MnVSn2Se8 in P-1 / rVV10 (remark: not the ground state; doubtful: it relaxed to a cell whose proportions differ from the given one's by over 8%) / energy of mixing from MnSnSe4 and VSnSe4 in the C2/m structure: 6.103 meV/atom / Poisson's ratio (Hill average): 0.322